Computed values

## Cu3GaLa3 (Cmcm)
DFT (r2SCAN) results
average QTAIM charge of La: 1.15 e
average QTAIM charge of Cu: -0.86 e
average QTAIM charge of Ga: -0.86 e